Calculated properties

At the r2SCAN meta-GGA level, Cu substituting for Ag in AgAsO3 (R-3) (1 in 8) shows a substitution energy of 0.16 eV.
At the MS-B86bl level, Sb substituting for P (3-fold site) in BaP3 (C2/m) (1 in 24) shows a computed widest gap near the Fermi level of 0.838 eV and a computed gap between filled and empty levels of 0.838 eV.
According to r2SCAN meta-GGA, a neutral Ta vacancy in a sheet of NiTa2S6 (27-atom cell) has a height between the outermost atoms of 3.719 Å, a mean outward shift of the defect site's first shell of neighbours of 0.054 Å and a largest shift of a host atom of 1.596 Å.
At the DFT (PBEsol) level, an ultrathin sheet of VMoNbS6 shows a work function of 5.92 eV.
According to r2SCAN meta-GGA, CrIr5(010) surface (Cmmm, orthorhombic) (thickness t = 5.7 Å) has a density of states within about 0.2 eV of the Fermi level of 1.006 states/eV per atom, a spin polarisation near the Fermi level of 23.27 % and a largest spin moment on one atom of 2.178 μB.
According to HISS, AuAg2In(100) surface (I-4m2, tetragonal) (thickness t = 4.2 Å) (remark: doubtful: it includes the strain energy of another functional's geometry) has a surface energy of 0.83 J/m².
At the PBEsol+DMFT level, the (10-10) surface of Fe7Co2 (P-3m1) (6.9 Å film) shows a computed band gap of 0.00 eV.
According to PET-MAD-S 1.6+D3(BJ) (machine-learned potential), MgHg2Te3 (Imm2) has a volume of 34.3 Å³ per atom.